Computed values

formula & symmetry & system & theory & remark & result \\
\hline
ScInS$_{2}$ & P6$_{3}$/mmc & - & DFT (PBEsol) & - & elastic constant C$_{33}$ 118.9 GPa; elastic constant C$_{44}$ 30.38 GPa; Poisson's ratio from the Hill-averaged bulk and shear moduli 0.245; longitudinal wave velocity of the polycrystalline aggregate 4.771 km s⁻¹; polycrystalline shear wave velocity 2.772 km s⁻¹; Debye temperature Θ$_{D}$ from the average sound velocity 329.9 K \\
Mg$_{4}$IrRhSn$_{2}$ & P-6m2 & - & LAK & doubtful: it includes the strain energy of another functional's geometry & E$_{f}$ -0.4 eV atom⁻¹ \\
L12 Pd$_{3}$Sn & Pm-3m & (110)-plane biaxial strain: +2% & HISS & - & elastic strain energy 8.374 meV/atom; mean in-plane normal stress in the tension-positive convention 4.391 GPa \\
LaPtSi & I4$_{1}$md & (001)-plane biaxial strain: -1% & vdW-DF-cx & - & average DOS within approximately ±0.2 eV of the Fermi level 0.628 states/eV per atom; elastic strain energy 2.146 meV/atom; mean in-plane normal stress in the tension-positive convention -1.542 GPa \\